Ca₃Mg₄(0001) surface (P6₃/m), film thickness 5.4 Å / r2SCAN meta-GGA / average nearest-neighbor distance: 3.282 Å / slab thickness d between the centres of the outermost atoms: 3.176 Å / smallest interatomic separation: 3.118 Å
RhCu₅(101̄0) surface (R32), film thickness 3.8 Å / r2SCAN meta-GGA / average nearest-neighbor distance: 2.432 Å / slab thickness d between the centres of the outermost atoms: 2.472 Å / smallest interatomic separation: 2.362 Å
IrAg2Zn8 (Immm), (001) surface, 5.7 Å film / r2SCAN meta-GGA / average nearest-neighbor distance: 2.577 Å / slab thickness d between the centres of the outermost atoms: 4.541 Å / smallest interatomic separation: 2.565 Å
Zn2Al7 (P-31m), (10-10) surface, 8.5 Å film / r2SCAN meta-GGA / average nearest-neighbor distance: 2.695 Å / slab thickness d between the centres of the outermost atoms: 6.755 Å / smallest interatomic separation: 2.657 Å